Calculated properties

When the Nb–C complex (Nb(Zr)–C(O)) in monoclinic ZrO2 (charge -1, at a 4-fold site of O, C1 symmetry) is calculated with RPBE at r2SCAN's lattice, the carbon–niobium bond distance in the defect center is 1.940 Å.